amorphous InGaZnO4 (cooled at 270 K/ps), O atom (bonded to 1 In, 1 Ga and 1 Zn; 2.82 Å from the defect) at an O vacancy (charge 0; the missing O was bonded to 2 In and 1 Zn; nearest metals Zn at 1.7 Å, In at 1.9 Å, In at 2.4 Å, Zn at 2.9 Å and Zn at 3.1 Å)
functional: HSE06 on r²SCAN geometries
remark: such values missed their lab check; a learned potential made the glass
C_Q(¹⁷O): 5.46 MHz

zinc-blende aluminum phosphide, P-site Ge, charge state -1, free-carrier scattering neglected, defect concentration 1 × 10²⁰ cm⁻³
functional: HSE06 (partly with r²SCAN force constants) + T-matrix and Boltzmann transport
remark: the same calculation in r2SCAN missed its lab check on dopants that give free carriers; the defect's scattering is probably a little low
κ_lat at 300 K with the defect modeled as a pure force-constant perturbation: 88.0 W/(m K)

MoOCl4 adsorbed on Mo(110) precovered with 10.7 H per nm², 1.12 nm² cell
functional: r²SCAN+rVV10//rev-vdW-DF2
remark: the same calculation in rev-vdW-DF2 missed its lab check on clean surfaces; an adsorbed state may be short-lived; it may split as it lands
adsorption energy E_ads (negative = bound): -4.96 eV
shift in adsorption energy vs. the clean surface (positive if weaker): 1.84 eV

oxygen vacancy in Pt(111)/a-Al2O3/Pt(111) stack, interface #1, 2.3 Å from the electrode's outermost atomic layer, first shell of 2 Al and 1 Pt, 9.9×10¹³/cm²
functional: LAK
remark: one site in one model; only metastable here; run without spin; not checked against measurements
formation energy with the electron reservoir at the electrode Fermi level and O2 molecules as the atomic reservoir: 3.44 eV
energy change on transferring O from this site to an interstitial site within the gate metal (negative if favorable): 4.32 eV
segregation energy of this site's O to the nearer interface (negative = segregation favored): 2.52 eV

α-cristobalite SiO2(101) with 4.9 single silanols per nm², etch step (*O)3SiF + CF4(g) → (*O)2SiF2 + *OCF3 (CF4 breaking the Si-O back bond), 1.63 nm² cell
functional: transition-state theory on HSE06-D3(BJ)//r²SCAN+rVV10 with a CCSD(T) cluster correction
remark: r2SCAN+rVV10 missed its lab check on barriers
log10 of the forward rate per vacant site (s⁻¹) from the gas at a reactant partial pressure of 1 Torr and 25 °C: -61.1
log10 of the forward rate per vacant site (s⁻¹) from the gas at a reactant partial pressure of 1 Torr and 250 °C: -34.0
log10 of the forward rate per vacant site (s⁻¹) from the gas at a reactant partial pressure of 1 Torr and 600 °C: -19.3
log base 10 of the per-second reaction rate constant of the adsorbed species at 25 °C: -53.1
log base 10 of the per-second reaction rate constant of the adsorbed species at 250 °C: -25.3

gas-phase ligand exchange TiCpCl3 + AlH3 → TiHCpCl2 + AlH2Cl
functional: ωB97X-D3(BJ)
r(Ti–Cl) of the reacting bond in the first reactant: 2.21 Å
Mayer bond order in reactant 1 of the Ti–Cl bond involved in the reaction: 1.14
Hirshfeld stockholder charge of the first reactant's titanium atom: 0.35 e
length of the reacting Al–H bond in the second reactant: 1.59 Å
MBO(Al–H) for the reacting bond in the second reactant: 0.95
Hirshfeld charge on Al in the second reactant: 0.49 e

bare Mo(110) surface versus an amorphous Si3N4 surface with 4.3 NH2 per nm² and 4.3 NH per nm², initial uptake of MoCl5 after the inhibitor methanesulfonic acid (100 Pa; a layer with a one-molecule gap in each cell wherever it stays), p_precursor = 10 Pa
functional: transition-state theory on rev-vdW-DF2//r²SCAN+rVV10 (no better than guessing on published processes)
remark: this method missed its lab check on sticking probabilities; first steps on ideal surfaces, not a film's selectivity; one patch of a glass that a learned potential made; the limits are for a further step that takes 1 s or no time; the slab has a lower form; this approach missed its lab check on selectivity; uptake on Mo(110) is rough; uptake on Si3N4 is rough
lower bound on the orders of magnitude by which uptake is faster on Mo(110) than on Si3N4 at 550 °C: -5.7
log10(uptake rate on Mo(110) / uptake rate on Si3N4) at 550 °C, upper limit: 5.1

Ru (0001), bare, reaction Hf(NO3)4 → HfN4O12* (with its ring open) at a full inhibitor layer of butanethiol (bound by BuSH → C4H9S* + ½ H2; 5.7 per nm²), less one molecule per cell,, supercell area 1.57 nm², p_gas = 10 Pa
functional: transition-state theory on r²SCAN+rVV10
remark: not checked against measurements; from a constrained structure, not a true saddle; the inhibitors move aside, over an unknown barrier; the top may be a constrained point on the way into the layer; with estimated vibrations
log10(k_−1/s⁻¹) for the reverse step at 250 °C: -0.2
log10 of the reaction probability per surface collision at 250 °C: 0.0

zinc-blende gallium antimonide, Ga-site Al, uncharged defects, concentration 1×10^20 cm^-3
functional: r²SCAN + T-matrix and Boltzmann transport
remark: this method missed its lab check
lattice thermal conductivity κ_L at 300 K for a boundary mean free path of 20 nm: 4.34 W/(m K)
lattice thermal conductivity κ_L at 300 K for a boundary mean free path of 100 nm: 9.98 W/(m K)
lattice thermal conductivity κ_L at 300 K for a boundary mean free path of 1000 nm: 21.0 W/(m K)

H-terminated Si(110) (one H per top-layer Si atom), (dimethylamino)trimethylsilane adsorbed, 1.25 nm² surface unit cell
functional: transition-state theory on ωB97M-V//r²SCAN+rVV10
remark: not checked against measurements
log10 of the molecular desorption rate constant in s⁻¹ at 150 °C: 11.8
log10 of the molecular desorption rate constant in s⁻¹ at 250 °C: 12.8

Hf in P63/mmc, H migration by the interstitial mechanism
functional: r²SCAN
remark: this method missed its lab check on activation energies
migration barrier for 3D diffusion without ZPE correction: 0.50 eV
E_m (3D diffusion, with ZPE): 0.46 eV

monoclinic hafnia, O self-interstitial, total spin moment of 0 μB in the 0 charge state and 1 μB in the -1 charge state
functional: r²SCAN
remark: a lower electronic state was found; one charge is never the lowest (negative U); from an extrapolated curve; such values missed their lab check
relaxation energy in charge state -1, from the equilibrium geometry of charge state 0: 3.34 eV

reaction BN(C(CH3)(NCH(CH3)2))(CH(CH3)2)* → iPr-amd* + B* on Cu(111), iPr-amd: N,N'-diisopropylacetamidinate
functional: harmonic transition-state theory on RPBE//rev-vdW-DF2
log10(k_f/s⁻¹) at 200 °C: -13.5
log10(k_f/s⁻¹) at 300 °C: -9.0
log10(k_f/s⁻¹) at 400 °C: -5.8
log10 of the reverse rate coefficient in s⁻¹ per surface site at 300 °C, for unit coverages of the reacting species: 10.4

HfZrO4 in Pc, Si on Hf's site, polar orthorhombic phase, Hf and Zr in alternate (001) planes, charge -1, spin 1/2, about C1 symmetry, nucleus: Hf with 7 O at 2.11 to 2.26 Å, 3.28 Å from the atom with the most spin
functional: DD-PBE0 on HSE06 geometries
net spin within the atom's Voronoi cell: 0.007 electrons

1,3-dimethylimidazol-2-ylidene adsorbed on bare β-Mo2N(001), intact molecule, surface coverage 0.69 nm^-2
functional: vdW-DF2
remark: the same calculation in r2SCAN+rVV10 missed its lab check; the surface is metastable, as it has a lower form
adsorption energy (negative if bound): -1.69 eV

glassy phosphosilicate network of composition Si32P4O74 with 0.125 P atoms per Si, one N2 molecule, lowest-energy interstitial site of one cell, centre 3.13 Å from the nearest pristine host atom, shortest contact with the host N···O 3.08 Å
functional: rev-vdW-DF2 on r²SCAN+rVV10 geometries
remark: not checked against measurements; the glass is a bond-switching model
solution energy E_sol (gas-phase reference, negative = bound): -0.24 eV

clean Si(001)-(2×1) with one Ga atom in the nearest equivalent top-layer site not bonded to the reaction site, reaction AsH3(g) → AsH2* + H* (dissociative adsorption) at the two atoms of one dimer (bare Si and bare Si), surface cell area 2.36 nm²
functional: transition-state theory on r²SCAN+rVV10
remark: this method missed its lab check on barriers
log10 of the rate in s⁻¹ per unoccupied site for gas-phase reactant at 1 Torr crossing the barrier at 400 °C: 4.5
log10 of the rate in s⁻¹ per unoccupied site for gas-phase reactant at 1 Torr crossing the barrier at 600 °C: 4.1
log10 of the rate in s⁻¹ per unoccupied site for gas-phase reactant at 1 Torr crossing the barrier at 800 °C: 3.9
log10 of the rate in s⁻¹ per unoccupied site for gas-phase reactant at 1 Torr crossing the barrier at 1000 °C: 3.7
log10[k(400 °C)/s⁻¹], starting from the adsorbed state: 9.1
log10[k(600 °C)/s⁻¹], starting from the adsorbed state: 9.9

In-Ga-O in the amorphous phase (In:Ga at. ratio 1:2), O atom (bonded to 2 In and 1 Ga; 3.93 Å from the defect) at an O vacancy (charge 0; the missing O was bonded to 2 In and 2 Ga; nearest metals Ga at 1.8 Å, In at 1.8 Å, Ga at 2.2 Å, In at 2.8 Å and Ga at 3.5 Å)
functional: r²SCAN
remark: such values missed their lab check; a learned potential made the glass; includes a lasting rearrangement of the glass
C_Q(¹⁷O): 6.00 MHz
electric-field-gradient (EFG) asymmetry η: 0.54

prereaction complex for the ligand exchange MoO2I2(g) + Al(CH3)3(g) → MoO2(CH3)I(g) + Al(CH3)2I(g), 2S+1 = 1
functional: ωB97X-D3(BJ)
separation of the aluminum and iodine atoms between which the reaction forms a bond: 4.89 Å
MBO(Al–I) for the bond formed during the reaction: 0.00